Calculated properties

| compound | space group | system | functional | result |
|---|---|---|---|---|
| TiN | P-62m | - | PBEsol+DMFT | largest local d moment surviving at long times in the paramagnet 0.191 μ_B; largest instantaneous d-shell magnetic moment 1.460 μ_B; mass enhancement m*/m 1.198 |
| Rb<sub>2</sub>NaMnF<sub>6</sub>(100) surface | I4/mmm | film 5.9 angstroms in thickness | PBEsol+DMFT | largest local d moment surviving at long times in the paramagnet 3.919 μ_B; largest instantaneous d-shell magnetic moment 3.968 μ_B |